MnSb₂O₆Se (space group #15) by DFT-HSE06 → calculated smallest direct band-gap energy Eg,dir 3.24 eV, calculated Eg^SOC 3.19 eV